First-principles data

H* on Ir(111) with 7.8 pre-adsorbed NH* per nm² (periodic surface cell of 1.03 square nanometres) was studied in r2SCAN+rVV10//rev-vdW-DF2 (remark: the same calculation in rev-vdW-DF2 missed its lab check on clean surfaces), where its E_f [reference species: H₂(g)] equals -0.71 eV and its weakening of adsorption relative to the clean surface (positive if weaker) equals -0.09 eV. An O atom (bonded to 2 In and 2 Zn; 3.60 Å from the defect) at interstitial H (charge -1; as H on metal; nearest metals Ga at 1.6 Å, In at 2.2 Å, Zn at 3.2 Å, Zn at 3.3 Å and Zn at 3.3 Å) in a-In–Ga–Zn–O with cation ratio In:Ga:Zn = 3:1:2 was studied in r²SCAN (remark: not checked against measurements; a learned potential made the glass; usually not the lowest form at this charge; without the cell's charged background, about 0.2 eV higher per unit of positive charge; with the core hole its sign may differ), where its initial-state contribution to the O 1s binding energy shift from the average over O atoms in the defect-free film equals -0.04 eV and its O 1s binding energy shift without final-state effects, relative to the same atom in the absence of the defect equals -0.01 eV. Within DD-PBE0 on HSE06 geometries, interstitial H in zinc-blende GaAs (F-43m) (charge 0, spin 1/2, about C3v symmetry, nucleus: Ga with 4 As at 2.44 to 2.46 Å, 5.86 Å from the atom with the most spin, mean of 3 alike) (remark: this charge is never the stable one) is found to have an atomic spin population (Voronoi partitioning) of 0.014 electrons. Within PBE0-D3(BJ) on r2SCAN+rVV10 geometries, the reaction Al-N + H2O → Al-OH + H-N of one molecule with one Al-N bond in amorphous-phase AlN (for one 1.86 Å bond chosen for a low-energy transition state, attacked Al bonded to 4 N, leaving N bonded to 4 Al at 86°, 107° and 162° to that bond) (remark: a learned potential made the glass) is found to have a calculated gamma-point energy gap of the simulation cell before exposure to the molecule of 4.21 eV. Within r2SCAN+rVV10//rev-vdW-DF2, the reaction Si2* → 2 Si* on Si-terminated NiSi2(111) (remark: not checked against measurements; an adsorbate's atoms are at most weakly bonded to each other) is found to have a ΔE of reaction with adsorbates at infinite separation of -0.85 eV. Within PBE0-D3(BJ)//ωB97X-D3(BJ), dissociative electron ionisation of an isolated AlHI molecule giving neutral AlI, H⁺ and 2 outgoing electrons (remark: not checked against measurements) is found to have a thermodynamic threshold (T = 0 K) of 15.24 eV. the reaction NH₃ + Si(OH)₂(GeH₃)₂ → Si(OH)₂(NH₂)(GeH₃) + GeH₄ in aqueous solution (non-ionized species at 1 mol·L⁻¹ in pure water, solvent not modeled explicitly) was studied in r2SCAN-D4/SMD//B3LYP-D4 (remark: checked against only a few measurements), where its ΔG_rxn at 25 °C equals -61.6 kJ mol⁻¹. A Ni-on-Hf substitution in monoclinic HfO₂ (total magnetic moment 2 μB for q = 0 and 1 μB for q = -1) was studied in r²SCAN (remark: the spin is unsure; this method missed its lab check), where its transition level ε(0/-) measured from the VBM equals 0.31 eV and its transition level ε(0/-) measured down from the CBM equals 4.27 eV. the polar Pca2₁ phase of ZrO₂ with 6.25 cat.% Al and compensating vacancies on 1.56% of O sites (biaxially strained (+1%) (001) film, single Zr₃₀Al₂O₆₃ SQS, coherent polarization reversal by exchange of the polar and nonpolar spacer layers) was studied in LDA (remark: the same calculation in r2SCAN+rVV10 missed its lab check; real films switch at far lower fields), where its Ec (intrinsic, max. path slope, forward) equals 6.8 MV/cm and its intrinsic switching field from the maximum slope of the energy path, backward equals 3.6 MV/cm. delta′-Al3Li (Pm-3m) ((110) top surface, current along [001], single crystal with fully diffuse surfaces) was studied in r2SCAN + a Boltzmann size-effect model (remark: not checked against measurements; its bulk resistivity comes from a calculation that missed its lab check), where its ρ_film (5 nm, 295 K) equals 13.0 μΩ-cm, its ρ_film (10 nm, 295 K) equals 9.01 μΩ-cm and its ρ_film (20 nm, 295 K) equals 6.77 μΩ-cm. Within rev-vdW-DF2//r2SCAN+rVV10, AlCl3 adsorbed on bare β-Si3N4(0001) (coverage 0.67 per nm², intact) (remark: not checked against measurements; counts from the monomer, though the vapour can be largely dimers; the surface is metastable, as it has a lower form; at best metastable, as a reacted form is lower in r2SCAN+rVV10) is found to have an Ead (negative values indicate attraction to the surface) of -3.83 eV. Within r2SCAN on r2SCAN+rVV10 geometries, a surface O atom (bonded to Si, and to C of the adsorbate; accepting an H bond from O; 0.4 Å below the adsorbate-free surface's top heavy atom) beside reacted CH2 (turned into CH3 (with H from the slab, on O)) on amorphous SiO₂ with 4.1 OH groups/nm² (adsorbed at an areal density of 0.69/nm²) (remark: one small patch, and a learned potential made the glass; the surface is metastable, as it has a lower form; other products may be lower) is found to have a ground-state partial charge on O from Bader analysis of -1.39 e and a final-state partial charge on O from Bader analysis, including the charge of the core hole of -0.78 e.